DFT results

compound, space group, system, theory, result
Mg2OSe, Pmmn, N on O's site, r²SCAN with HSE06 band edges, "ZPL of the conduction-band-to-defect transition (initial charge state 0) 2.49 eV; reorganization energy for electron capture by the q = 0 defect 0.74 eV; mean phonon energy of the q → q − 1 electron-capture transition with q = 0 50 meV; S (Huang–Rhys, lower bound) for e⁻ capture at q = 0 14.8; classical barrier for nonradiative electron capture in the 0 charge state 1.03 eV; emission peak energy for radiative electron capture in charge state 0 1.75 eV"
SrLaIr intermetallic, P3m1, -, r²SCAN+rVV10, E_f -0.39 eV/atom